Calculations on Te in R-3 (at 1 GPa) with DFT-HSE06 yield a calculated E$_g$ of 1.09 eV. In experiments on Te (P3121) at ambient pressure, the band gap is 0.33 eV (0 K). Calculations on W2Mo2S2Te5Se in Cm (+1.5% biaxial strain in the (001) plane) with DFT (LDA) yield a calculated E$_g$ of 0.66 eV. With PBEsol+U+SOC, we obtain for Cd$_5$ZnSTe$_5$ in P3m1, No. 156 a calculated E$_g$ of 0.00 eV. With evGW@r²SCAN, we obtain for C6H10O3 in P32 (at 6 GPa) a calculated E$_g$ of 8.58 eV.